| formula | symmetry | case | method | remark | result |
|---|---|---|---|---|---|
| Nb₂MoSi₂ | P4/mbm, tetragonal | - | DFT (PBEsol) | - | formation energy from the elements -0.62 eV per atom |
| LiScNiSi | F4̄3m, cubic | - | DFT (PBEsol) | - | directionally averaged hole effective mass (harmonic mean) 0.430 m₀; VRH shear modulus G 82.60 GPa; Young's modulus E in the Hill approximation 201.5 GPa; elastic stiffness c11 206.6 GPa; elastic stiffness c12 76.37 GPa |
| CaPbSeO₆ | P312, trigonal | - | SevenNet-l3i5 (machine-learned potential) | - | bulk modulus B 89 GPa |
| CuCrCl₃Br | P1, triclinic | - | DFT (PBEsol) | not the ground state | formation energy from the elements -0.70 eV per atom |
| ReSTe | F4̄3m, cubic | uniaxially strained by -1.5% along [110] | r2SCAN meta-GGA | doubtful: the gap is so narrow that the bands may be crossed or inverted | calculated band-gap energy 0.13 eV |
| Cs2TaBr6 | P-3m1 | - | r2SCAN meta-GGA | - | calculated band-gap energy 0.00 eV |
| SrLaRu₂Ge₂ | P4mm, tetragonal | strained +6.75% in shear between [100] and [001] | HISS | - | DOS within ~0.2 eV of EF 0.533 states/eV per atom; strain energy 9.112 meV atom⁻¹; shear stress 1.860 GPa |
| TiInF₆ | R3̄, rhombohedral | - | DFT (PBEsol) | - | c lattice constant 14.13 angstrom; crystallographic density Dx 3.976 g/cc; average distance from each atom to its closest neighbor 1.970 angstrom |
| GaB₃N₄ | Imm2, orthorhombic | 6 GPa | r2SCAN+D3(BJ) | - | V/N 9.3 Å³/atom |
| LaFeGa₃ | I4mm, tetragonal | - | DFT (PBEsol) | - | net spin moment 0.40 μB per atom |
| V2Cu5Ni | P-4m2 | - | r2SCAN meta-GGA | - | formation energy from the elements 0.12 eV per atom |
| Mn2RuGa3 | P4/mmm | - | PET-OMat-S (machine-learned potential) | doubtful: it relaxed to a cell whose proportions differ from the given one's by over 8% | formation energy from the elements -0.15 eV per atom |
| CeIr₃B | Pm3̄m, cubic | - | DFT (PBEsol) | - | bulk modulus B 241 GPa |
| FePt3Ni2 | P-1 | P-1 order | HSE06 hybrid DFT | doubtful: it includes the strain energy of another functional's geometry | formation energy from the elements -0.37 eV per atom |
| KLaO₂ | P6₃/mmc, hexagonal | lattice parameters set to KYO₂ values | r2SCAN meta-GGA | - | average distance from each atom to its closest neighbor 2.456 angstrom; mean distance d_avg of the 6 nearest atoms from the La site 2.376 angstrom |
| Cs₂KVCl₆ | Fm3̄m, cubic | - | AM05 | - | spin polarization near EF 100 %; largest on-site spin moment 1.959 μ_B |
| Ag₂InF₅ | Cmcm, orthorhombic | +1% (010) biaxial strain | DFT (PBEsol) | - | CBM effective mass 0.48 m₀ |
| ScTiAg₄ | P4/mmm, tetragonal | - | DFT (PBEsol) | - | crystallographic density Dx 8.452 g/cc; average distance from each atom to its closest neighbor 2.825 angstrom; lattice parameter along the a axis 3.438 angstrom; c lattice constant 8.715 angstrom; mean radius of the first coordination shell around the silver site 2.945 angstrom |
| V₅Ge₃ | P6₃/mcm, hexagonal | - | BEEF-vdW | - | net spin moment 0.11 μB per atom |
| CoCu3C6N6 | P-31m | on the lattice of CoAg3C6N6 | HSE06 hybrid DFT | - | calculated direct band gap 3.994 eV |
| CaMgGe | P6̄2m, hexagonal | uniaxial ε_[0001] = +2.4%, ε⊥ = 0 | r2SCAN meta-GGA | - | strong optical absorption onset E_onset at 10 μm⁻¹ 1.528 eV; reflectivity at 589 nm 57.94 %; refractive index n (λ = 589 nm) 4.684; k (589 nm) 3.499; refractive index n (λ = 193 nm) 0.827; k (193 nm) 1.895 |
| Mg₆Cd₂Zn₄Te₃Se₉ | Pm, monoclinic | - | PET-OMat-S (machine-learned potential) | - | bulk modulus B 43 GPa |
| V₅Au₇ | C2/m, monoclinic | - | PET-OMat-S (machine-learned potential) | - | formation energy from the elements 0.01 eV per atom |
| Sc₃Ag₂Hg | P4/mmm, tetragonal | - | DFT (PBEsol) | - | V/N 19.8 Å³/atom |